When a silver-on-iridium substitution (Ag_{Ir}) (site 2 of 3) in W₂Ir₅Pt [Amm2] (1 in 20) is calculated with r2SCAN+SOC, the density of states within about 0.4 eV of the Fermi level is 0.662 states/eV per atom.
We ran HSE06 on Nb substituting for Ta (site 1 of 2) in TiTa2WN4 [P3m1] (1 in 8) and found that its density of states within about 0.4 eV of the Fermi level is 0.174 states/eV per atom.
When the neutral zirconium self-interstitial (Zrᵢ) in Zr₂TiRh₃ [Immm] (36-atom cell) is calculated with r2SCAN+rVV10, the density of states within about 0.4 eV of the Fermi level is 0.578 states/eV per atom.
We ran r2SCAN+SOC on Ag substituting for Cu in CuAl7 [Fm-3m] (12.5% Ag) (remark: doubtful: the k-mesh, or the interpolation on it, may be too coarse) and found that its density of states within about 0.4 eV of the Fermi level is 0.343 states/eV per atom.